Calculated properties

tetragonal WMoCuAl5 [P4/mmm, no. 123], +0.8% biaxial strain in the (001) plane | LDA (remark: doubtful) | density of states within about 0.2 eV of the Fermi energy: 0.122 states/eV per atom